Computed values

formula  case  functional  remark  ΔE of dissociation at 0 K [eV]
the gas-phase dissociation ZrOI⁻ → ZrI + O⁻  -  ωB97M-V//ωB97X-D3(BJ)  not checked against measurements; unsure, as CCSD(T) disagrees; spin-contaminated; a ground state's spin is unsure  7.93
the gas-phase dissociation SiH3(StBu)⁻ → SiH3⁻ + StBu  -  ωB97M-V//ωB97X-D3(BJ)  not checked against measurements; the ion is at best metastable  1.59
gas-phase dissociation GaMe2(StBu)⁺ → GaMe2 + StBu⁺ (rearranged)  -  ωB97M-V//ωB97X-D3(BJ)  not checked against measurements  1.82
gas-phase dissociation Ni(EtCp)2⁻ (rearranged) → Ni(EtCp) + EtCp⁻  -  ωB97M-V//ωB97X-D3(BJ)  not checked against measurements  2.41
gas-phase dissociation CuCl(C2Me2)⁺ → Cu(C2Me2)⁺ + Cl  C2Me2: 2-butyne  ωB97M-V//ωB97X-D3(BJ)  not checked against measurements; the double hybrid and the other functionals disagree  1.78
gas-phase reaction BCl2⁻ → BCl + Cl⁻  -  ωB97M-V//ωB97X-D3(BJ)  not checked against measurements  1.22
the gas-phase dissociation InMe2(NSi2H6)⁺ → InMe2⁺ + NSi2H6  -  ωB97M-V//ωB97X-D3(BJ)  not checked against measurements  1.29
breakup of the free negative ion OsO2⁻ into OsO⁻ and O fragments  -  ωB97M-V//ωB97X-D3(BJ)  not checked against measurements  7.18
gas-phase dissociation TaCl4(OMe)⁺ → TaCl4⁺ + OCH3  -  ωB97M-V//ωB97X-D3(BJ)  not checked against measurements  1.41
gas-phase dissociation WO2(OEt)2⁺ → WO2(OEt) + OEt⁺ (rearranged)  -  ωB97M-V//ωB97X-D3(BJ)  not checked against measurements  0.96
gas-phase reaction HfOCl2⁻ → HfOCl + Cl⁻  -  ωB97M-V//ωB97X-D3(BJ)  not checked against measurements  3.53
gas-phase dissociation Ti(MeCp)F3⁻ → Ti(MeCp)F2⁻ + F  -  ωB97M-V//ωB97X-D3(BJ)  not checked against measurements; a ground state's spin is unsure  5.95
gas-phase dissociation Sn(O)Me⁻ → SnO⁻ + CH3  -  ωB97M-V//ωB97X-D3(BJ)  not checked against measurements  2.21
gas-phase dissociation SnH2(NMe2)2⁻ → SnH2(NMe2) + NMe2⁻  -  ωB97M-V//ωB97X-D3(BJ)  not checked against measurements; the ion is at best metastable  1.97
gas-phase dissociation MgHEt⁺ → MgH + C2H5⁺  -  ωB97M-V//ωB97X-D3(BJ)  not checked against measurements  2.46
gas-phase dissociation SiMe2Br2⁺ → SiMeBr2 + CH3⁺  -  ωB97M-V//ωB97X-D3(BJ)  not checked against measurements  3.99